MgBa₂H₆(111) surface (Fm-3m), 9.2 Å slab | rev-vdW-DF2 | E_vac − E_CBM: 1.55 eV
BiAgOSe(101) surface (P4/nmm), 7.3 Å slab | r2SCAN+D3(BJ)-ATM | E_vac − E_CBM: 4.38 eV
TiSrF₆(001) surface (Fm-3m), 12.8 Å slab | HISS | E_vac − E_CBM: 3.58 eV
ZnBeTe₂(010) surface (Cm), 6.2 Å slab | PBEsol+D3(BJ) | E_vac − E_CBM: 3.57 eV
MgTe (R-3m), 2D sheet, layer count 4 | HSE06+D3 | E_vac − E_CBM: 3.02 eV
FeLaF₆(001) surface (Fm-3m), 4.3 Å slab | PBEsol | E_vac − E_CBM: 5.36 eV
Cd₂Cs₂SPo₂(010) surface (C2/m), 4.7 Å slab | HSE06 | E_vac − E_CBM: 2.48 eV
CaC2-type BaO₂(100) surface, 9.4 Å slab | HSE06 | E_vac − E_CBM: 1.35 eV